{"formula": "N in place of C at the interface of TiC(111) on 4H-SiC(0001)", "case": "3.05×10¹⁴ per cm²", "xc": "HSE06", "remark": "the cell has a built-in field; a lone dopant may differ; an idealized interface; the same calculation in r2SCAN failed its lab check on Si and Ge", "electron Schottky barrier height [eV]": 1.29, "p-type Schottky barrier height [eV]": 1.85}
{"formula": "ZrC/F-terminated diamond(110)", "xc": "r2SCAN with HSE06 band edges", "remark": "this method failed its lab check", "φBn [eV]": 0.45, "φBp [eV]": 4.85}
{"formula": "cubic MgS(100) covered by orthorhombic Hf3AlN(001)", "xc": "r2SCAN+rVV10 with HSE06 band edges", "remark": "this method failed a lab check: a barrier's change between two metals on one substrate", "φBn [eV]": 0.50, "φBp [eV]": 3.34}
{"formula": "cubic C(111) covered by trigonal Ti2O(0001)", "xc": "r2SCAN+rVV10 with HSE06 band edges", "remark": "this method failed a lab check: a barrier's change between two metals on one substrate", "φBn [eV]": 4.17, "φBp [eV]": 1.14}
{"formula": "TiSi2/Si(111), with interfacial S", "xc": "r2SCAN with HSE06 band edges", "remark": "this method failed its lab check", "φBn [eV]": 0.42, "φBp [eV]": 0.70}
{"formula": "amorphous Sm0.6Y0.4O1.5 on GaN", "xc": "r2SCAN with hybrid band edges", "remark": "a learned potential made the glass; this method failed a lab check: barrier for electrons; 4f levels left out", "conduction band offset Ec(Sm0.6Y0.4O1.5) − Ec(GaN) [eV]": 1.165}
{"formula": "TiN(001)/InP(001) contact", "xc": "HSE06", "remark": "an idealized interface; the same calculation in r2SCAN failed its lab check on Si and Ge", "electron Schottky barrier height [eV]": 0.01, "p-type Schottky barrier height [eV]": 1.34}
{"formula": "Rh2Ge/AlGaN2(000-1)", "xc": "r2SCAN with HSE06 band edges", "remark": "this method failed its lab check", "φBn [eV]": 2.54, "φBp [eV]": 1.64}
{"formula": "Al(001) on top of SiC(10−10) (4H structure)", "xc": "r2SCAN+rVV10 with HSE06 band edges", "φBn [eV]": 1.58, "experimental value": "Al on SiC: Schottky barrier for electrons = 1.3 eV (300 K, n-type, highest reported value)"}
{"formula": "Sb/3C-SiC(110)", "xc": "r2SCAN with HSE06 band edges", "remark": "this method failed its lab check", "φBn [eV]": 0.73, "φBp [eV]": 1.49}
{"formula": "CoSn2/GaN(000-1)", "xc": "r2SCAN with HSE06 band edges", "remark": "this method failed its lab check", "φBn [eV]": 1.57, "φBp [eV]": 1.59}
{"formula": "Pm-3m LuPd(100) on P42/mnm TiO2(100)", "xc": "r2SCAN+rVV10 with HSE06 band edges", "remark": "this method failed a lab check: a barrier's change between two metals on one substrate", "φBn [eV]": 0.48, "φBp [eV]": 2.89}
{"formula": "HfNi2Si2/AlN(0001)", "xc": "r2SCAN with HSE06 band edges", "remark": "this method failed its lab check", "φBn [eV]": 2.34, "φBp [eV]": 3.27}
{"formula": "N_Si at the C49-TiSi2(131)/Si(111) interface", "case": "1.3×10¹⁴ per cm²", "xc": "HSE06", "remark": "another sort of site lies lower; a nearly equal site gives another shift; this method puts another site lower; an idealized interface; the same calculation in r2SCAN failed its lab check", "electron Schottky barrier height [eV]": 0.95, "p-type Schottky barrier height [eV]": 0.20}
{"formula": "orthorhombic MgTi2O5(001) covered by cubic ErMg(100)", "xc": "r2SCAN+rVV10 with HSE06 band edges", "remark": "this method failed a lab check: a barrier's change between two metals on one substrate; 4f levels left out", "φBn [eV]": 0.44, "φBp [eV]": 4.01}
{"formula": "orthorhombic Sr2Ta2O7(010) covered by cubic NdS(100)", "xc": "r2SCAN+rVV10 with HSE06 band edges", "remark": "this method failed a lab check: a barrier's change between two metals on one substrate; 4f levels left out", "φBn [eV]": -0.08, "φBp [eV]": 4.44}